Calculated properties

## NaBr(110) with a La2O2Te(103) overlayer
r2SCAN+rVV10 with HSE06 band edges results
valence band offset ΔEv (positive if lower in the substrate): 2.97 eV
conduction band offset ΔEc (positive if lower in the substrate): 0.250 eV